Simulation summary

r²SCAN predicts that GeAs₂S₂Te₂ [R3m, No. 160] (remark: doubtful: it includes the strain energy of another functional's geometry) has a ΔHf of 0.11 eV atom⁻¹. PBEsol gives ordered GaAs₀.₂₅P₀.₇₅ [P4̄3m, No. 215] a ΔHf of -0.38 eV atom⁻¹.